DFT results

LaRhGa₅ (P4/mmm), neutral La vacancy, periodic cell with 28 atoms / r2SCAN / near-Fermi-level density of states (DOS, window half-width ≈ 0.4 eV) 0.361 states/eV per atom
BeCdSnPbAs₄ (C2) / PBEsol / V/N 25 Å³/atom
PdSnS (P2₁3) / SCAN+rVV10 / calculated Eg 0.2 eV
ScAl2Si2 (P-3m1) / rev-vdW-DF2 / near-Fermi-level density of states (DOS, window half-width ≈ 0.2 eV) 0.372 states/eV per atom
K₄AuCuAsP (Cm) / AM05+U / V/N 28 Å³/atom
BaMg₂As₂ (I4/mmm), (100) slab, t_film = 17.2 Å / TASK / electron affinity χ 2.2 eV
CrNi₇ (P-6m2) / PBEsol / lattice constant a 4.913 Å / c lattice constant 3.996 Å
RuZn₄ (I4/m), (110) slab, t_film = 4.4 Å / rev-vdW-DF2 / calculated Eg 0.0 eV